DFT results

We ran PET-MAD (a learned potential) on the Σ5(210) Cu tilt boundary decorated with O at the open substitutional site and found that its segregation energy per defect is -0.963 eV and its excess volume is 0.665 Å.

When the Se jump between two O neighbors of Si⁴⁺ in Si(001)/SiO2 interface model A (site 21, Si-O-Si bond angles of 144° and 139°) is calculated with HSE06, the formation energy relative to the atom in crystalline Si is 2.51 eV, the energy change in the hop is 0.290 eV and the migration barrier is 0.316 eV.

When Ge hopping along O-Ge(for Si⁴⁺)-O at a Si(110)/SiO2 interface, model D (around 28: Si-O-Si 158° and 135°) at +4.5% strain is calculated with PET-MAD (a learned potential), the formation energy relative to the atom in crystalline Si is 2.51 eV and the energy change in the hop is -0.979 eV.

When the boron dopant replacing silicon at site 1 of atomic plane 3 (coordinated by 4 Si) at the interface between silicon and amorphous Ti0.50Si0.50, sample 15 is calculated with r2SCAN (unrelaxed), the segregation energy from the bulk is -0.437 eV and the shift of the electron barrier is 0.489 eV.